Calculated properties

TaN (space group P6_3/mmc)
functional: SCAN
density of states within about 0.2 eV of the Fermi level: 0.235 states/eV per atom

Ba2AsTaO6 (space group P4/mmm)
functional: revPBE
density of states within about 0.2 eV of the Fermi level: 0.051 states/eV per atom

ZrTiSi2 (space group Pmn21)
functional: DFT (PBE)
density of states within about 0.2 eV of the Fermi level: 0.288 states/eV per atom

NiCo3Fe (space group Cm), ε_biax = -0.75% in the (001) plane
functional: DFT (PBEsol)
density of states within about 0.2 eV of the Fermi level: 1.021 states/eV per atom
spin polarisation near the Fermi level: -64.78 %
largest spin moment on one atom: 2.461 μB
energy relative to the unstrained cell: 1.346 meV/atom
mean in-plane stress, positive in tension: -2.736 GPa

SnSb2Se2Te2 (space group R-3m), ε_biax = +1.6% in the (0001) plane
functional: SCAN
density of states within about 0.2 eV of the Fermi level: 0.339 states/eV per atom

Ta2VN3 (space group P-3m1), at 1.5 GPa
functional: WC
density of states within about 0.2 eV of the Fermi level: 0.571 states/eV per atom

CoGe2NiSi4 (space group Pm), on the lattice of CoPt2NiSi4
functional: MS2
density of states within about 0.2 eV of the Fermi level: 0.443 states/eV per atom

Ti2PtNiSi4 (space group Pm), -1% biaxial strain in the (001) plane
functional: DFT-LDA
density of states within about 0.2 eV of the Fermi level: 0.345 states/eV per atom
energy relative to the unstrained cell: 2.113 meV/atom
mean in-plane stress, positive in tension: -2.185 GPa

PtTiS2Se2 (space group P-3m1), ε_biax = +1% in the (0001) plane
functional: r2SCAN+rVV10
remark: doubtful
density of states within about 0.2 eV of the Fermi level: 0.264 states/eV per atom

InAg3Au (space group R3m), ε_biax = -0.75% in the (0001) plane
functional: r2SCAN meta-GGA
remark: doubtful
density of states within about 0.2 eV of the Fermi level: 0.319 states/eV per atom
energy relative to the unstrained cell: 0.840 meV/atom

Ta3HfN4 (space group P-6m2), at the lattice parameters of HfZr3N4
functional: DFT (PBEsol)
density of states within about 0.2 eV of the Fermi level: 0.345 states/eV per atom

Pd2SrGe2 (space group I4/mmm), at the lattice parameters of SrNi2Ge2
functional: DFT (PBE)
density of states within about 0.2 eV of the Fermi level: 0.598 states/eV per atom